Task: estimate the r²SCAN+rVV10 result for the ligand transfer Cl* + BBr3 → Br* + BClBr2, which hands Br to a top Mg atom (originally bonded to 5 Cl) on (10-14) MgCl2 (1.56 nm² surface cell).
Answer: length of the Br–Mg bond formed in the reaction, in the product geometry 2.54 Å

Q: What does ωB97M-V/SMD//B3LYP-D4 with no outer waters give for the aqueous conversion of [Ru(C2H4NO2)(OH)3(H2O)] (octahedral, triplet, ligand bound by 1 amine N and 1 carboxyl O) to [Ru(C2H4NO2)(OH)3(H2O)2] (octahedral, singlet, ligand bound by 1 amine N) (balanced by liquid water; ligand, in any protonation state: glycinate) (remark: not checked against measurements)?
A: The ΔG° at 25 °C is 46.7 kJ mol⁻¹.